a-SiO₂ with 4.1 surface OH sites per nm², band of the O-H stretch of OH bonded to Si (2 modes per cell) at the reacting site before the step O-H* + Si(nPr)Cl3 → O-Si(nPr)Cl2* + HCl, supercell cross-section 1.5 nm²; rev-vdW-DF2 (remark: such values missed their lab check in r2SCAN+rVV10; one small patch, and a learned potential made the glass); intensity-weighted mean harmonic frequency 3716 cm⁻¹
m-hafnium(IV) oxide, In_Hf-N_O, charge +1, at a 3-fold site of O, C1 symmetry, local vibrational mode: the only one, mainly a stretch of O-N; PBEsol at r²SCAN's lattice (remark: its lab check passed, but had no case like this); harmonic frequency 979 cm⁻¹
diamond cubic elemental silicon (#227), B_Si-Fᵢ, charge 0, C1 but nearly Cs symmetry, local vibrational mode: the 2nd highest of 4, shared by the defect's B and F; r2SCAN; harmonic frequency 627 cm⁻¹; harmonic mode frequency ω (64-site supercell, Brillouin zone sampled at one point) 638 cm⁻¹; ω_harm (defect B: ¹¹B → ¹⁰B) 648 cm⁻¹; harmonic wavenumber for ²⁸Si → ³⁰Si substitution at a site 2.08 Å from the B atom of the defect 625 cm⁻¹
β-Si₃N₄(0001) (NH₂: 6.0 nm⁻², NH: 6.0 nm⁻²), band of the antisymmetric Mo-F stretch of F bonded to Mo (2 modes per cell) at the reacting site after the step N-MoF5* + N2H4 → N-MoF4(NHNH2)* + HF (earlier: MoF6 binds at N-H and loses F as HF; one surface proton had also moved), supercell cross-section 1.5 nm²; PBEsol (remark: such values missed their lab check in r2SCAN+rVV10; the product may have lower forms; less sure, as it couples to atoms that were held); intensity-weighted mean harmonic frequency 490 cm⁻¹